At the ωB97X-D3(BJ) level, the gas-phase silylation ReF6 + Si2Cl6 → Re(SiCl3)F5 + SiCl3F shows a Re–F bond distance (reacting bond, first reactant) of 1.82 Å, a Mayer bond order of the reacting Re-F bond in the first reactant of 1.07, a q(Re) (Hirshfeld, reactant 1) of 0.92 e, a Si–Si distance of the second reactant's reacting bond of 2.31 Å, a Mayer bond order of the reacting Si–Si bond in the second reactant of 0.90 and a Hirshfeld atomic charge of Si at the reaction center in reactant 2 of 0.24 e. According to ωB97X-D3(BJ), the activated complex in the gas-phase protolytic reaction ReF₆ + (CH₃)₂NNH₂ → Re(CH₃N(CH₃)NH)F₅ + HF (doublet path) has a breaking Re–F bond length of 2.23 Å, a Mayer bond order (MBO) of the Re–F bond being broken of 0.42, a breaking H–N bond length of 1.22 Å, a Mayer bond order (MBO) of the H–N bond being broken of 0.51, a forming Re–N bond length of 2.09 Å and a Mayer bond order of the developing rhenium–nitrogen bond of 1.33.